{"compound": "hydroxylated α-cristobalite SiO2(101) (single silanols, 4.9 OH/nm²)", "system": "reaction O-H* + SiHMe3 → O-SiMe3* + H2 (first ligand exchange), 1.63 nm² cell", "method": "HSE06-D3(BJ)//r2SCAN+rVV10", "remark": "r2SCAN+rVV10 missed its lab check on barriers", "activation barrier (from the adsorbed state) [eV]": 1.72, "transition-state energy (relative to the separated reactants) [eV]": 1.22, "reverse barrier (from the adsorbed products) [eV]": 2.65, "overall barrier (largest rise from any state to a later one, desorption included) [eV]": 1.72}
{"compound": "ordered AlSb0.5As0.5", "space_group": "P-4m2, tetragonal", "system": "interstitial Mo atom (Mo_i), an ordered alloy", "method": "r2SCAN+rVV10", "distance from the Mo atom to its nearest neighbour, Al (charge +2) [Å]": 2.71, "distance from the Mo atom to its nearest neighbour, Al (charge +1) [Å]": 2.66, "distance from the Mo atom to its nearest neighbour, Al (charge 0) [Å]": 2.64}
{"compound": "free-standing rutile (P42/mnm) GeO2(101) slab with 6 cation layers", "system": "2×1 cell, with 1 × (O replaced by 2 Cl) on each face per 46 Å² cell", "method": "r2SCAN+rVV10", "remark": "not checked against measurements", "mean bond length in cation layer 1 (counted from the face with the higher vacuum level) [Å]": 1.874, "mean bond length in cation layer 2 (counted from the face with the higher vacuum level) [Å]": 1.886, "mean bond length in cation layer 3 (counted from the face with the higher vacuum level) [Å]": 1.888, "mean bond length in cation layer 4 (counted from the face with the higher vacuum level) [Å]": 1.888, "mean bond length in cation layer 5 (counted from the face with the higher vacuum level) [Å]": 1.888, "mean bond length in cation layer 6 (counted from the face with the higher vacuum level) [Å]": 1.892}
{"compound": "bare Si(111), with adatoms and rest atoms (2×2)", "system": "surface Si atom (bonded to 5 Si; 2.3 Å below the adsorbate-free surface's top heavy atom) beside reacted AlMe3 (split into C2H6Al (on Si) and CH3 (on Si)), coverage 0.65 per nm²", "method": "r2SCAN+rVV10", "remark": "the real surface's full reconstruction is left out; other products may be lower", "shortest bond length Si-Si [Å]": 2.28, "longest bond length Si-Si [Å]": 2.47}
{"compound": "near-interface O vacancy in Al2SiO5/GaN(0001)", "system": "2.6 Å into the amorphous Al2SiO5 from interface 1, the Ga face, (0001), of GaN against Al2SiO5, at a site bonded to 2 Si", "method": "HISS", "remark": "one site in one model; a metastable level in HSE06; includes a wider rearrangement of the stack; not converged with the cell's size; a lower structure may be missing; the same calculation in HSE06 missed its lab check", "transition level above valence band of GaN (+2/+1) [eV]": 2.90}
{"compound": "SiHCl2 adsorbate on a tetragonal MoSi2(112) slab with Si termination and a pre-existing Br adlayer of 6.5 atoms nm⁻²", "system": "1.24 nm² cell", "method": "rev-vdW-DF2", "remark": "the surface itself rearranges; the layer rearranges into a higher form than its reference, and a lower one may exist; the layer has a lower arrangement that the search missed", "net Bader charge on the adsorbate [e]": -0.47, "work function change on adsorption [eV]": -0.25, "highest harmonic wavenumber of the adsorbate [cm-1]": 1450}
{"compound": "rock-salt MgO", "system": "Na-Na pair (Na_Mg–Na_Mg), charge 0, spin 1, about D2h symmetry, nucleus: Mg with 6 O at 2.03 to 2.12 Å, 2.05 Å from the atom with the most spin, mean of 4 alike", "method": "r2SCAN on HSE06 geometries", "remark": "HSE06, which gave the structure, may spread the hole too far; the isotropic part lacks core polarization", "isotropic ²⁵Mg hyperfine coupling a [MHz]": 1.79, "axial ²⁵Mg hyperfine coupling b (A∥ = a + 2b) [MHz]": -0.19}
{"compound": "sixfold-coordinated site on the α-AlF3 (01-12) surface", "system": "ligand transfer F* + SiBr4 → Br* + SiFBr3, which hands Br to a top Al atom (originally bonded to 6 F), 1.92 nm² cell", "method": "RPBE//r2SCAN+rVV10", "remark": "r2SCAN+rVV10 missed its lab check on barriers; a more strongly bound state lies off this path; the saddle may be that of another motion", "overall barrier (largest rise from any state to a later one, desorption included) [eV]": 1.23}
{"compound": "pristine β-Ga2O3(010)", "system": "N atom (bonded to 2 C and Si, and to Ga of the surface) of intact adsorbed SiMe3(NMe2), coverage 0.73 per nm²", "method": "r2SCAN+rVV10", "remark": "the surface is metastable, as it has a lower form", "bond length N-C [Å]": 1.49, "bond length N-Si [Å]": 1.86, "bond length N-Ga (to the surface) [Å]": 2.06, "height above the adsorbate-free surface's top heavy atom [Å]": 1.9}
{"compound": "the aqueous oxidation of the Si-Si bond of SiH(OSiH3)(SiH3)-SiH3 (a cluster model of silicon's native oxide) by H2O2 with HCl", "system": "3 further explicit waters, etchant at 1 mol/L, its parts already together, one-step oxidation", "method": "ωB97M-V/C-PCM//B3LYP-D4", "remark": "this method missed its lab check", "Gibbs energy of the reactant complex relative to the separated reactants (25 °C) [kJ/mol]": 36.4, "Gibbs energy of the transition state relative to the separated reactants (2 Si-O bonds form, Si-Si breaks, O-O breaks and 2 H transfers, 25 °C) [kJ/mol]": 119.1, "Gibbs energy of the product complex relative to the separated reactants (25 °C) [kJ/mol]": -506.7}
{"compound": "GaAlAs2 in the P-4m2 structure with 6.25% substitution of Al by Mg (6.8×10²⁰ cm⁻³)", "system": "ordered alloy, periodic array of neutral dopants, at the undoped r2SCAN lattice, no spin-orbit coupling", "method": "TASK on r2SCAN geometries", "remark": "the same calculation in HSE06 missed its lab check", "optical effective mass (undoped host with as many holes in rigid bands) [m_e]": 0.479, "unscreened plasma energy (undoped host with as many holes in rigid bands) [eV]": 1.40}
{"compound": "magnesium and hafnium co-doped zinc blende Al0.75Sc0.25N, 2.08 at.% Mg and 2.08 at.% Hf on the cation sublattice", "system": "stress-free, one quasi-random Al34Sc12HfMgN48 cell", "method": "DFT-r2SCAN", "remark": "not checked against measurements", "lattice constant a [Å]": 4.515}
{"compound": "reaction ScCp2Cl* → ScCp2* + Cl* on Al/Sc-terminated Al3Sc(111) precovered with 15.3 Al per nm²", "system": "2.03 nm² cell", "method": "rev-vdW-DF2", "remark": "this method missed its lab check on clean surfaces' barriers; the surface itself rearranges; the layer rearranges into a higher form than its reference, and a lower one may exist; only an estimate, as no saddle converged", "activation barrier from the adsorbed reactant [eV]": 0.74, "energy of the transition state relative to the gas-phase reactant [eV]": -0.95}
{"compound": "cubic diamond (C)", "system": "Al-Sn pair (Al_C–Sn_C), charge 0, spin 1/2, about Cs symmetry, nucleus: C with 4 C at 1.48 to 1.59 Å, 2.3 Å from the atom with the most spin, mean of 2 alike", "method": "DFT-HSE06", "principal ¹³C hyperfine value (smallest in size) [MHz]": 31.2, "principal ¹³C hyperfine value (middle in size) [MHz]": 31.6, "principal ¹³C hyperfine value (largest in size) [MHz]": 37.1, "core-polarization part of the isotropic ¹³C hyperfine coupling [MHz]": -0.92}
{"compound": "amorphous In-Zn oxide (In:Zn = 2:1)", "system": "O atom (bonded to 2 In and 2 Zn at 1.97 to 2.23 Å), defect-free, quenched sample 5", "method": "DFT-r2SCAN", "remark": "such values missed their lab check; a learned potential made the glass", "quadrupole coupling C_Q of ¹⁷O [MHz]": -2.11, "field-gradient asymmetry η": 0.57}
{"compound": "Si-C scission of SiF3-CH2Cl by undissociated HF in water, modelling a low-k film before or after plasma exposure", "system": "3 further explicit waters, etchant at 1 mol/L, associative path", "method": "ωB97M-V/SMD//B3LYP-D4", "remark": "this method missed its lab check", "Gibbs energy of the reactant complex relative to the separated reactants (25 °C) [kJ/mol]": 27.7, "Gibbs energy of the first transition state relative to the separated reactants (Si-F forms, Si-O forms and H transfer, 25 °C) [kJ/mol]": 54.8, "Gibbs energy of the intermediate relative to the separated reactants (adduct, 25 °C) [kJ/mol]": 22.6, "Gibbs energy of the second transition state relative to the separated reactants (Si-C breaks and H transfer, 25 °C) [kJ/mol]": 124.6, "Gibbs energy of the product complex relative to the separated reactants (25 °C) [kJ/mol]": -90.8}
{"compound": "zinc-blende ZnS(110), with one H2S for each top Zn, a third of them split into SH and H", "system": "gain peak (mostly the less bonded S-H stretch of hydrogen-bonded SH2 bonded to Zn; the lower in wavenumber of 2 such) in the infrared difference spectrum (after less before, reacting groups only, field normal to the surface, 20 cm-1 line width) of the step S-H* + SiMe3(NMe2) → S-SiMe3* + HNMe2, 1.2 nm² cell", "method": "r2SCAN+rVV10", "remark": "not checked against measurements; the product may have lower forms", "infrared intensity gained (per cell, as that of one line of the same height) [km/mol]": 21}
{"compound": "gaseous BH(OH)2", "system": "name: dihydroxyborane", "method": "binary-encounter-Bethe (BEB) theory on G0W0 levels//ωB97X-D3(BJ)", "remark": "not checked against measurements", "total electron-impact ionization cross section at 200 eV [Å²]": 4.98, "total electron-impact ionization cross section at 500 eV [Å²]": 3.08, "total electron-impact ionization cross section at 1000 eV [Å²]": 1.91}
{"compound": "baddeleyite-type HfO2", "system": "Ti-F pair (Ti_Hf–F_i), charge -2, spin 1/2, about C1 symmetry, nucleus: F with 3 Hf at 2.19 to 2.37 Å and 5 O at 2.28 to 2.52 Å, part of the defect, 3.25 Å from the atom with the most spin", "method": "PBEsol on HSE06 geometries", "remark": "in a test radical the isotropic part was over 25% off the all-electron value", "isotropic ¹⁹F hyperfine coupling a [MHz]": 3.79, "axial ¹⁹F hyperfine coupling b (A∥ = a + 2b) [MHz]": 3.49}
{"compound": "Hf-site W near the a-HfO2/a-SiO2 interface", "system": "0.3 Å into the amorphous HfO2 from interface 2, at a site bonded to 7 O", "method": "DFT-r2SCAN", "remark": "one site in one model; not converged with the cell's size; the same calculation in HSE06 missed its lab check", "effective correlation energy U (charge +1) [eV]": 0.68, "effective correlation energy U (charge 0) [eV]": 0.79}
{"compound": "surface reaction RuCl2(CO)3* → RuCl(CO)3* + Cl* on the (110) face of CsCl-type RuSi with mixed Ru–Si termination and 3.1 preadsorbed N(CH3)2 per nm²", "system": "0.97 nm² cell", "method": "harmonic transition-state theory on rev-vdW-DF2", "remark": "this method missed its lab check on clean surfaces' barriers; the barrier may be too high, as the path starts above the reactants' lowest state; the surface itself rearranges; may be too fast, as any rise to the separated fragments isn't counted", "log10 of the reaction probability per collision from the gas (300 °C, if the layer doesn't block it)": 0.0}
{"compound": "pristine α-Al2O3(0001)", "system": "C atom (bonded to H, 2 C and Pt; one of 3 alike) of intact adsorbed Pt(MeCp)Me3, coverage 0.73 per nm²", "method": "r2SCAN ΔSCF on r2SCAN+rVV10 geometries", "remark": "not checked against measurements", "core-level C 1s binding-energy shift (relative to C bonded to H, 2 C and Pt in gaseous Pt(MeCp)Me3, a mean over 3 such atoms) [eV]": -0.01, "initial-state part of the C 1s shift (relative to C bonded to H, 2 C and Pt in gaseous Pt(MeCp)Me3, a mean over 3 such atoms) [eV]": 0.75, "final-state (screening) part of the C 1s shift (relative to C bonded to H, 2 C and Pt in gaseous Pt(MeCp)Me3, a mean over 3 such atoms) [eV]": -0.76}
{"compound": "aqueous cleavage of the Si-O bond of Si(CH3)2-O in the ring Si(CH3)2O(SiH2O)3 (a cluster model of a low-k organosilicate) by HF with H3O⁺", "system": "3 further explicit waters, etchant at 1 mol/L, its parts already together, direct path with no adduct", "method": "ωB97M-V/SMD//B3LYP-D4", "remark": "this method missed its lab check", "Gibbs energy barrier at 25 °C (largest rise from the reactants or any minimum reached first) [kJ/mol]": 87.5, "log10 of the Eyring rate per bond in s⁻¹ (25 °C, 1 mol/L of preassociated etchant)": -2.5}
{"compound": "O* + NH3* → OH* + NH2* on Al-terminated NiAl(100)", "method": "harmonic transition-state theory on optB88-vdW//rev-vdW-DF2", "remark": "the same calculation in rev-vdW-DF2 missed its lab check on barriers", "log10 of the backward rate constant in s⁻¹ (300 °C, per site at unit coverages)": 8.8}